DFT results

With HSE06, we obtain for AgNbSeS2 in #36 (remark: doubtful: it includes the strain energy of another functional's geometry) an enthalpy of mixing ΔH_mix from the Cmcm end members AgNbSe3 and AgNbS3 of 3.563 meV/atom.